DFT results

At the r2SCAN+rVV10 level, Ba₂La₂Bi₂P (I4/mmm, No. 139) shows a real permittivity ε′ at 633 nm of 11 and an imaginary part of the dielectric function at 633 nm of 8.9.
At the r²SCAN level, TmAlSi (Cmcm) shows a real permittivity ε′ at 633 nm of 5.0 and an imaginary part of the dielectric function at 633 nm of 24.
According to r²SCAN, Y3Ir3In2Sn (Amm2) has a real permittivity ε′ at 633 nm of 0.68 and an imaginary part of the dielectric function at 633 nm of 12.
According to r²SCAN, Mo₂MnGaN (P4/mmm, No. 123) has a real permittivity ε′ at 633 nm of -1.2 and an imaginary part of the dielectric function at 633 nm of 21.
At the r²SCAN level, BaZnGa3 (I-4m2) shows a real permittivity ε′ at 633 nm of 7.1 and an imaginary part of the dielectric function at 633 nm of 26.
According to r²SCAN, Sc₄GeC₂Bi (P6̄m2, No. 187) has a real permittivity ε′ at 633 nm of -0.31 and an imaginary part of the dielectric function at 633 nm of 17.
According to r²SCAN, SrAg₆Si₂ (P4/mmm, No. 123) has a real permittivity ε′ at 633 nm of -6.4 and an imaginary part of the dielectric function at 633 nm of 15.
At the r²SCAN level, Sc₂HfNi₄Ge₂Si₂ (Immm, No. 71) shows a real permittivity ε′ at 633 nm of 5.7 and an imaginary part of the dielectric function at 633 nm of 18.
At the r²SCAN level, Ni5Pt (P-62m) shows a real permittivity ε′ at 633 nm of -15 and an imaginary part of the dielectric function at 633 nm of 22.
According to r²SCAN, Ca₃AgZn₈ (R3m, No. 160) has a real permittivity ε′ at 633 nm of -14 and an imaginary part of the dielectric function at 633 nm of 17.
At the r²SCAN level, LaNi₄In₆ (I4̄2m, No. 121) shows a real permittivity ε′ at 633 nm of 6.4 and an imaginary part of the dielectric function at 633 nm of 32.
According to r²SCAN, CuAu₂ (I4/mmm, No. 139) has a real permittivity ε′ at 633 nm of -8.7 and an imaginary part of the dielectric function at 633 nm of 6.9.
At the r2SCAN+rVV10 level, La₂MgSb₂ (P4/mbm, No. 127) shows a real permittivity ε′ at 633 nm of 5.7 and an imaginary part of the dielectric function at 633 nm of 18.
At the r²SCAN level, BaLaN₄ (C2, No. 5) shows a real permittivity ε′ at 633 nm of -2.3 and an imaginary part of the dielectric function at 633 nm of 1.1.
According to r²SCAN, Hf₂NbZn₂ (C2/m, No. 12) has a real permittivity ε′ at 633 nm of -1.2 and an imaginary part of the dielectric function at 633 nm of 23.
At the r²SCAN level, Nb₃MoMn₂ (P4/mmm, No. 123) shows a real permittivity ε′ at 633 nm of -2.6 and an imaginary part of the dielectric function at 633 nm of 28.